Computed values

1. Si(100)-(2×1), with one H on each dimer atom, C atom (in C10H14IrO4; bonded to H and 2 C; one of 2 alike) of the adsorbed product of the step Si-H* + Ir(acac)3 → Si-Ir(acac)2* + Hacac, coverage 0.85 per nm²: HSE06 ΔSCF on r²SCAN+rVV10 geometries (remark: its lab check passed, but had no case like this; the product may have lower forms) core-level C 1s binding energy (from the vacuum level of the adsorbate-free surface, calibrated to one measured line) 289.13 eV
2. SiO2 (amorphous, 4.1 surface OH per nm²), C atom (in a molecule with no bond to the surface; bonded to 2 O and C) of intact adsorbed acetic acid, coverage 0.69 per nm²: HSE06 ΔSCF on r²SCAN+rVV10 geometries (remark: its lab check passed, but had no case like this; one small patch, and a learned potential made the glass; the surface is metastable, as it has a lower form) core-level C 1s binding energy (from the vacuum level of the adsorbate-free surface, calibrated to one measured line) 295.57 eV
3. Mo(110)-(2×1) with 0.5 ML of O in threefold hollow sites, C atom (in C6H15O3Si; bonded to 2 H, O and C; one of 3 alike) of reacted Si(OEt)4 (split into C6H15O3Si (on Mo and O) and C2H5O (on Mo)), coverage 0.89 per nm²: RPBE ΔSCF on r²SCAN+rVV10 geometries (remark: its lab check passed, but had no case like this; other products may be lower; the hole is probably overscreened in this small cell) core-level C 1s binding energy (from the Fermi level, calibrated to one measured line) 286.74 eV
4. 1 ML H(fcc)/Ru(0001), C atom (in C9H24NO3Si, which has no bond to the surface; bonded to 2 H, O and C; 3.9 Å above the adsorbate-free surface's top heavy atom) of reacted (3-aminopropyl)triethoxysilane (turned into C9H24NO3Si (with H from the slab, with no bond to the surface)), coverage 0.63 per nm²: PBEsol ΔSCF on r²SCAN+rVV10 geometries (remark: its lab check passed, but had no case like this; other products may be lower; the hole is probably overscreened in this small cell) core-level C 1s binding energy (from the Fermi level, calibrated to one measured line) 286.60 eV
5. surface-hydroxylated m-HfO2(-111) (2.3 OH_t and 2.3 OH_br per nm²), C atom (bonded to 3 H and O) of intact adsorbed Hf(MeCp)2Me(OMe), coverage 0.76 per nm²: PBEsol ΔSCF on r²SCAN+rVV10 geometries (remark: its lab check passed, but had no case like this) core-level C 1s binding energy (from the vacuum level of the adsorbate-free surface, calibrated to one measured line) 291.03 eV
6. pristine (0001) facet of α-phase Al2O3, C atom (bonded to 3 H and Si; C-Si 1.85 Å) of intact adsorbed SiMe2(NMe2)2, coverage 0.73 per nm²: HSE06 ΔSCF on r²SCAN+rVV10 geometries (remark: its lab check passed, but had no case like this; at best metastable, as a reacted form is lower) core-level C 1s binding energy (from the vacuum level of the adsorbate-free surface, calibrated to one measured line) 289.63 eV
7. uncovered (111) face of iridium, C atom (bonded to O and 2 C, and to Ir of the surface; C-O 1.39 Å, C-C 1.49 to 1.53 Å, C-surface Ir 2.15 Å) of intact adsorbed hexafluoroacetylacetone (enol), coverage 0.98 per nm²: r²SCAN ΔSCF on r²SCAN+rVV10 geometries (remark: its lab check passed, but had no case like this) core-level C 1s binding energy (from the Fermi level, calibrated to one measured line) 285.35 eV